DFT results

DFT-r2SCAN run on tetragonal F6HK3Zn2 in I4/mmm finished: degree of elongation of the equilibrium particle shape = 1, flatness of the equilibrium crystal shape = 1.52, relative area of the most exposed facet family in the Wulff construction = 41 %, Wulff-averaged surface energy = 0.34 J m⁻², formation energy of a 5 nm nanoparticle = -2.446 eV atom⁻¹, Wadell sphericity of the Wulff polyhedron = 0.876
revTPSS run on monoclinic Ag2MgSr2 in C2/c finished: magnetization M = 0.00 Bohr magnetons per atom
the study of a defect (r2SCAN, against HSE06's band edges) run on tetragonal Ga4GeSb2Se in I-42m, point defect Co_i finished: defect formation energy at mid-gap under the most favorable growth conditions = 2.15 eV, formation energy of the interstitial with the Fermi level at midgap, referenced to the pure element = 1.47 eV
DFT-r2SCAN run on (110)-oriented cubic AlNbRu2 surface in Fm-3m (remark: on (110), next to Nb and Ru) finished: CH4 dissociation barrier relative to the adsorbed molecule at the r2SCAN level = 0.71 eV, energy barrier for dissociating gaseous CH4 on the surface (r²SCAN) = 0.492 eV, r2SCAN final-state (FS) energy of CH4 split into neighbouring adsorbates = -0.30 eV, r2SCAN transition-state energy for CH4 dissociation = 0.49 eV
DFT-r2SCAN run on (012)-oriented orthorhombic SiTa2 surface in Fddd finished: surface energy γ = 2.79 J m⁻²
r2SCAN, from the Fermi surface run on hexagonal Al3Cu2La in P6/mmm finished: direction-averaged plasma frequency = 4.47 eV
DFT-r2SCAN run on LuAP (AlLuO3) finished: single-particle level of the hole polaron measured from the VBM = 1.38 eV, STH binding energy = 0.45 eV
r2SCAN+rVV10 run on triclinic Ag7NiS8Sb8 in P1 finished: largest local moment = 0.76 μB, magnetisation μ0M = 0.00 T, E(lowest non-FM order) − E(FM) = -9 meV per magnetic atom